## dissociation of adsorbed CO into adsorbed C and O atoms on Ir(211) with 9.1 preadsorbed CO per nm², in-plane cell area 1.09 nm²
harmonic transition-state theory on RPBE//rev-vdW-DF2 results
log10 of the forward rate constant in s⁻¹ (200 °C): -17.9
log10 of the forward rate constant in s⁻¹ (300 °C): -12.6
log10 of the forward rate constant in s⁻¹ (400 °C): -8.9
log10 of the backward rate constant in s⁻¹ (300 °C, per site at unit coverages): 5.3
log10 of the reaction probability per collision from the gas (300 °C, if the layer doesn't block it): -21.8

## the reaction AlH(CH3)2* → AlH(CH3)* + CH3* on Al-terminated θ-CuAl2(001) precovered with 2.2 dmap per nm², 1.83 nm² cell, dmap: 1-dimethylamino-2-propoxide
harmonic transition-state theory on optB88-vdW//rev-vdW-DF2 results
remark: the same calculation in rev-vdW-DF2 missed its lab check on clean surfaces' barriers; the layer rearranges into a higher form than its reference, and a lower one may exist; the surface itself rearranges
log10 of the forward rate constant in s⁻¹ (200 °C): 4.0
log10 of the forward rate constant in s⁻¹ (300 °C): 5.6
log10 of the forward rate constant in s⁻¹ (400 °C): 6.8

## the reaction cyclo[C(CHCHO)CHCHCHCH]* → cyclo[C(CHCH)CHCHCHCH]* + O* on Rh(100)
harmonic transition-state theory on RPBE//rev-vdW-DF2 results
log10 of the forward rate constant in s⁻¹ (200 °C): -1.5
log10 of the forward rate constant in s⁻¹ (300 °C): 1.0
log10 of the forward rate constant in s⁻¹ (400 °C): 2.7
log10 of the backward rate constant in s⁻¹ (300 °C, per site at unit coverages): 1.2
log10 of the reaction probability per collision from the gas (300 °C): 0.0

## decomposition of adsorbed CH3OH to adsorbed CH3 and adsorbed OH on Ru(0001) with 11.8 preadsorbed F atoms per nm², in-plane cell area 1.02 nm²
harmonic transition-state theory on optB88-vdW//rev-vdW-DF2 results
remark: the same calculation in rev-vdW-DF2 missed its lab check on clean surfaces' barriers
log10 of the forward rate constant in s⁻¹ (200 °C): -12.7
log10 of the forward rate constant in s⁻¹ (300 °C): -8.2
log10 of the forward rate constant in s⁻¹ (400 °C): -5.1
log10 of the backward rate constant in s⁻¹ (300 °C, per site at unit coverages): 2.4
log10 of the reaction probability per collision from the gas (300 °C, if the layer doesn't block it): -12.9

## reaction Ta(Cp)* + H* → Ta* + CpH* on N-terminated ε-TaN(10-11)
harmonic transition-state theory on rev-vdW-DF2 results
remark: this method missed its lab check on barriers; only an estimate, as no saddle converged
log10 of the forward rate constant in s⁻¹ (200 °C, per site at unit coverages): -31.4
log10 of the forward rate constant in s⁻¹ (300 °C, per site at unit coverages): -23.4
log10 of the forward rate constant in s⁻¹ (400 °C, per site at unit coverages): -17.8
log10 of the backward rate constant in s⁻¹ (300 °C, per site at unit coverages): -4.8

## reaction TiCpNCl3* → TiCpCl3* + N* on N/Ti-terminated TiN(100)
harmonic transition-state theory on optB88-vdW//rev-vdW-DF2 results
remark: the same calculation in rev-vdW-DF2 missed its lab check on barriers; no saddle was found on the path
log10 of the forward rate constant in s⁻¹ (200 °C): -15.9
log10 of the forward rate constant in s⁻¹ (300 °C): -10.8
log10 of the forward rate constant in s⁻¹ (400 °C): -7.1

## Al(C2H5)2F* → Al(C2H5)2* + F* on the Al-terminated NiAl(100) surface
harmonic transition-state theory on r2SCAN+rVV10//rev-vdW-DF2 results
remark: the same calculation in rev-vdW-DF2 missed its lab check on barriers
log10 of the forward rate constant in s⁻¹ (200 °C): 7.7
log10 of the forward rate constant in s⁻¹ (300 °C): 8.7
log10 of the forward rate constant in s⁻¹ (400 °C): 9.3
log10 of the backward rate constant in s⁻¹ (300 °C, per site at unit coverages): 7.1
log10 of the reaction probability per collision from the gas (300 °C): 0.0

## reaction Ru(C6H6)(chd)* → Ru(cyclo[CH2CHCHCHCHCH])(C6H6)* + H* on Al/Ru-terminated RuAl(110), chd: 1,3-cyclohexadiene
harmonic transition-state theory on RPBE//rev-vdW-DF2 results
remark: the barrier may be too low, as DFT didn't follow the whole path; the reactant is unbound in this method, so this means little
log10 of the forward rate constant in s⁻¹ (200 °C): 8.3
log10 of the forward rate constant in s⁻¹ (300 °C): 9.1
log10 of the forward rate constant in s⁻¹ (400 °C): 9.6

## elementary step HfNI3* + H* → HfNI2* + HI* on Hf/N-terminated HfN(100)
harmonic transition-state theory on r2SCAN+rVV10//rev-vdW-DF2 results
remark: the same calculation in rev-vdW-DF2 missed its lab check on barriers; freeing the products takes more than this barrier; a much lower path may exist; the path's real top is probably higher; only an estimate, as no saddle converged; a reactant or product has no intact minimum
log10 of the forward rate constant in s⁻¹ (200 °C, per site at unit coverages): -16.7
log10 of the forward rate constant in s⁻¹ (300 °C, per site at unit coverages): -11.5
log10 of the forward rate constant in s⁻¹ (400 °C, per site at unit coverages): -7.9

## the reaction SiCl2I* → SiCl2* + I* on Co/Si-terminated CoSi2(110)
harmonic transition-state theory on optB88-vdW//rev-vdW-DF2 results
remark: the same calculation in rev-vdW-DF2 missed its lab check on barriers
log10 of the forward rate constant in s⁻¹ (200 °C): 11.7
log10 of the forward rate constant in s⁻¹ (300 °C): 11.9
log10 of the forward rate constant in s⁻¹ (400 °C): 12.0
log10 of the backward rate constant in s⁻¹ (300 °C, per site at unit coverages): 11.6

## Si3H8* → SiH3SiHSiH3* + H* on Si-terminated PtSi(011) (b < a < c) with 15.8 Si nm⁻² preadsorbed, in-plane cell area 1.58 nm²
harmonic transition-state theory on RPBE//rev-vdW-DF2 results
remark: the surface itself rearranges; the search may have missed a lower arrangement of the layer; the reactant is unbound in this method, so this means little
log10 of the forward rate constant in s⁻¹ (200 °C): 5.1
log10 of the forward rate constant in s⁻¹ (300 °C): 6.2
log10 of the forward rate constant in s⁻¹ (400 °C): 7.0

## step Ti(CH3)Cl3* + SiI3* → Ti(CH3)Cl2* + SiClI3* on the Si-terminated (021) facet of C49-TiSi2 (axes a < c < b)
harmonic transition-state theory on r2SCAN+rVV10//rev-vdW-DF2 results
remark: the same calculation in rev-vdW-DF2 missed its lab check on barriers; an adsorbed state has a lower form, perhaps behind a barrier; the surface itself rearranges; an adsorbate has partly split; DFT didn't follow the whole path
log10 of the forward rate constant in s⁻¹ (200 °C, per site at unit coverages): 5.7
log10 of the forward rate constant in s⁻¹ (300 °C, per site at unit coverages): 6.8
log10 of the forward rate constant in s⁻¹ (400 °C, per site at unit coverages): 7.6